Simulation summary

rev-vdW-DF2 run on W2S3Te (P3m1), As substituting for S (site 3 of 3), 1 in 12 finished: substitution energy = 1.78 eV
PBE run on xenotime-type LaPO₄ (remark: doubtful: it includes the strain energy of another functional's geometry) finished: energy of formation = -3.00 eV/atom; vs expt.: LaPO4 (monoclinic, P21/c): formation enthalpy -1912.5 kJ/mol (298 K)
PBE run on monoclinic GaAlO₃, lead substituting for gallium, 25% Pb (remark: doubtful: the moment doesn't fit the electron count, so bands are partly filled on this k-mesh) finished: net spin moment of the cell = 0.723 μB, largest spin moment on one atom = 0.164 μB
PBE run on ZrSi₅C₆ (R3), neutral carbon vacancy (site 4 of 4), 24-atom cell finished: mean outward shift of the defect site's first shell of neighbours = 0.210 Å, largest shift of a host atom = 0.281 Å